Calculated properties

Q: What does r²SCAN give for Ga4Ba3Si2 [C2/m, #12]?
A: The superconducting temperature at other mu star (0.10) is 3.6 K and the superconducting temperature at other mu star (0.16) is 1.8 K.

Q: What does r²SCAN give for TiFe [Pm-3m]?
A: The superconducting temperature at other mu star (0.10) is 0.00 K and the superconducting temperature at other mu star (0.16) is 0.00 K.